First-principles data

Within r2SCAN+rVV10, defect chalcopyrite CdAl2Te4 is found to have a centroid of the occupied Te 5p PDOS (E_VBM = 0) of -2.01 eV.

NaTlUCl6 [#163] was studied in r2SCAN+U, where its electron effective mass mn* (density of states) equals 17 m_0, its conduction-band effective DOS at room temperature equals 1.8e+21 per cm³, its energy distance to the next-lowest conduction band with the same spin orientation equals 0.00 eV, its energy distance to the bottom of the conduction band of opposite spin equals 0.92 eV, its effective mass of holes equals 14 m_0 and its m*_DOS,h equals 6.6 m_0.

Within r2SCAN+U shifted to the HSE06 gap, Ba2CoTiO6 [#12] is found to have a long-wavelength refractive index of 2.34, an electronic part of the relative permittivity (εel) of 5.49, a real part of the complex refractive index at 589 nm of 2.82, a birefringence Δn at long wavelengths of 0.187, a birefringence (λ = 589 nm) of 0.816 and a threshold energy for direct absorption of 1 per micrometer of 2.08 eV.

Hf10Ga6C [#162] was studied in r²SCAN, where its R at λ = 450 nm equals 42 %, its R at λ = 550 nm equals 50 %, its R at λ = 633 nm equals 49 % and its R at λ = 650 nm equals 50 %.

Within r²SCAN, Ca2YMgO [#123] is found to have a mean net atomic charge of Ca from Bader analysis of 1.23 e, a mean net atomic charge of Y from Bader analysis of 0.81 e, a mean net atomic charge of Mg from Bader analysis of -1.69 e and a mean net atomic charge of O from Bader analysis of -1.58 e.

Within r²SCAN, Zn(BH4)2 [#98] is found to have a mh* (ab plane) of 1.5 m_0 and an effective hole mass along the crystallographic c axis of 1.5 m_0.

BaGa [R-3m] was studied in r2SCAN+rVV10, where its average volume per atom equals 39 Å³/atom.

Within r2SCAN+rVV10, Rb2ZrBr8 [#12] is found to have an average volume per atom of 39 Å³/atom.

CsBiMgSe3 [P21/m] was studied in r2SCAN shifted to the HSE06 gap + SOC, where its theoretical energy difference ΔE (absorption onset minus band gap) equals 0.23 eV, its threshold energy for direct absorption of 10 per micrometer equals 2.11 eV, its direct optical absorption coefficient α at λ = 589 nm equals 9.4 per μm and its ideal PCE at 0.5 μm absorber thickness (direct transitions only) equals 21.0 %.

Within r2SCAN+rVV10, Cs3Hg2Cl2F5 [#139] is found to have a distance to the convex hull of 4 meV/atom, a cohesive energy (E_coh) of 3.08 eV/atom, a ρ of 5.80 g/cm^3 and a heat of formation with spin-orbit effects included of -2.169 eV/atom.

Ag3MnF7 [#8] was studied in r2SCAN+U, where its elastic constant C46 equals 4.3 GPa.

Within r²SCAN, Lu4CoB13 [#128] is found to have a mean imaginary dielectric constant ε₂ due to interband transitions at wavelengths of 800 to 2500 nm of 33.

Within r2SCAN+rVV10, La6Ge2PTe3 [#12] is found to have an electronic density of states at the Fermi level N(EF) of 0.24 per eV per atom.

SnAsN [P21/c] was studied in r2SCAN+rVV10, where its n(As 4p) per atom summed over filled states equals 3.5, its mean energy of the filled arsenic 4p states measured from the Fermi level equals -2.92 eV, its n(N 2p) per atom summed over filled states equals 3.0 and its mean energy of the filled nitrogen 2p states measured from the Fermi level equals -7.53 eV.

Within r²SCAN, KCu2VSe4 [#40] is found to have an electron effective mass mn* (density of states) of 5.3 m_0, a conduction-band effective DOS at room temperature of 3.1e+20 per cm³, a spacing of the two lowest CBs of 0.00 eV, an effective mass of holes of 1.2 m_0, a m*_DOS,h of 1.7 m_0 and a NV (300 K) of 5.7e+19 per cm³.

Within HSE06, RbLiAl2Cl8 [R-3] is found to have a theoretical energy band gap of 7.0 eV.